Computed values

## gaseous Zn(OEt)2, name: diethoxozinc
binary-encounter-Bethe (BEB) theory on Hartree-Fock orbitals with an ωB97M-V threshold results
remark: not checked against measurements
maximum total ionisation cross section by electron impact: 15.8 Å²
electron energy E_max at peak ionization cross section: 87 eV

## gaseous c-Si6H12, name: cyclohexasilane
binary-encounter-Bethe (BEB) theory on Hartree-Fock orbitals with an ωB97M-V threshold results
maximum total ionisation cross section by electron impact: 24.1 Å²

## gaseous In(hfac), name: (hexafluoroacetylacetonato)indium
binary-encounter-Bethe (BEB) theory on Hartree-Fock orbitals with an ωB97M-V threshold results
remark: not checked against measurements
maximum total ionisation cross section by electron impact: 18.6 Å²
electron energy E_max at peak ionization cross section: 108 eV

## gaseous GeMe3(NHMe), name: trimethyl(methylamino)germane
binary-encounter-Bethe (BEB) theory on Hartree-Fock orbitals with an ωB97M-V threshold results
remark: not checked against measurements
maximum total ionisation cross section by electron impact: 17.5 Å²
electron energy E_max at peak ionization cross section: 72 eV